First-principles data

Within r2SCAN meta-GGA, rubidium hydroxide in Cmc2₁ is found to have an avg. Bader vol. (Rb) of 25.8 Å^3, an avg. Bader vol. (O) of 19.1 Å^3 and an avg. Bader vol. (H) of 2.2 Å^3.
Within r2SCAN meta-GGA, Ti₄Zr₃As₄ in Immm is found to have an imaginary part of the dielectric constant due to interband transitions at 3 eV of 13 and an imaginary part of the dielectric constant due to interband transitions at 5 eV of 9.4.
Within r2SCAN meta-GGA, Ba2MnS3F2 in Pnma is found to have an elastic tensor component C44 of 9.1 GPa, an elastic tensor component C55 of 20.1 GPa and an elastic tensor component C66 of 3.6 GPa.
MnMg₃Br₈ in R3̄m was studied in r2SCAN+U+rVV10, where its energy above the hull (EAH) equals 1 meV atom⁻¹ and its D_calc equals 3.98 g/cc.
Within r2SCAN meta-GGA, ThLi₂Rb₂O₄ in C2/m is found to have a rubidium electric field gradient (V_zz) of 3.44 ×10²¹ V/m², a Rb-site field-gradient asymmetry parameter of 0.90, a magnitude of the Rb quadrupole coupling constant of 11.1 MHz, a maximum rubidium nuclear quadrupole resonance (NQR) frequency of 6.25 MHz, a lithium electric field gradient (V_zz) of 0.146 ×10²¹ V/m² and a Li-site field-gradient asymmetry parameter of 0.27.
Within HSE06 hybrid DFT, Y₆Ca₂RaO₁₂ in P6̄ is found to have a calculated bandgap of 4.67 eV.
Within r2SCAN+rVV10, SrLiRb₂Br₅ in Cmc2₁ is found to have a lithium electric field gradient (V_zz) of 0.116 ×10²¹ V/m², a Li-site field-gradient asymmetry parameter of 0.36, a magnitude of the Li quadrupole coupling constant of 0.112 MHz, a maximum lithium nuclear quadrupole resonance (NQR) frequency of 0.057 MHz, a strontium electric field gradient (V_zz) of 2.90 ×10²¹ V/m² and a Sr-site field-gradient asymmetry parameter of 0.91.
Within r2SCAN meta-GGA, Sn₄Zn₄Ca₃ in Immm is found to have an average volume per atom of 23.2 Å³ per atom.
Within r2SCAN meta-GGA, Zn₃Pd₄Zr₂ in C2/m is found to have a Zr 4d orbital occupancy per atom of 3.2, a centroid of the occupied Zr 4d PDOS (E_F = 0) of -2.88 eV, a Pd 4d orbital occupancy per atom of 9.3, a centroid of the occupied Pd 4d PDOS (E_F = 0) of -3.82 eV, a Zn 3d orbital occupancy per atom of 9.9 and a centroid of the occupied Zn 3d PDOS (E_F = 0) of -7.73 eV.
La₅GeSe₄ in I4/m was studied in r2SCAN+rVV10, where its Drude plasma energy ħΩ_p equals 4.15 eV, its RMS Fermi velocity equals 6.51 ×10⁵ m/s, its ρλ equals 19.2 ×10⁻¹⁶ Ω m², its lowest plasma frequency ω_p equals 4.01 eV, its largest principal value of ω_p equals 4.42 eV and its best-axis ρλ equals 16.9 ×10⁻¹⁶ Ω m².
PtRuScY in P4mm was studied in r2SCAN meta-GGA, where its Fermi-level DOS including spin-orbit effects equals 0.25 per eV per atom and its E_coh (SOC) equals 5.74 eV per atom.
PuCr₂K₂S₆ in C2/m was studied in r2SCAN meta-GGA, where its conduction-band effective mass along a equals 1.6 m_0, its effective mass of electrons along the crystallographic b axis equals 6.7 m_0 and its electron effective mass perpendicular to the ab plane equals 46 m_0.
Within r2SCAN+rVV10, CrRaAsO in P4/nmm is found to have a ΔE_f of -1.25 eV per atom.
Pt₂FeV₂ in C2/m was studied in r2SCAN meta-GGA, where its absolute value of the spin moment μ_S at the V site (SOC included) equals 1.43 μ_B, its absolute value of the spin moment μ_S at the Fe site (SOC included) equals 2.89 μ_B and its net spin moment μ_S from a spin-orbit calculation equals 0.38 μB per formula unit.
Within r2SCAN meta-GGA, barite-type strontium sulfate is found to have an effective hole mass parallel to b of 2.2 m_0, a c-axis hole effective mass of 4.7 m_0 and a m*_h,a of 17 m_0.
Within r2SCAN meta-GGA, MgSrGe₂O₆ in C2/c is found to have a ratio of bulk to shear moduli (K/G) of 1.82, a longitudinal sound velocity of 6.27 km s⁻¹, a transverse sound velocity of 3.53 km s⁻¹, an average speed of sound of 3.93 km s⁻¹, a Debye characteristic temperature of 504 K and a minimum phonon thermal conductivity of 1.4 W/m-K.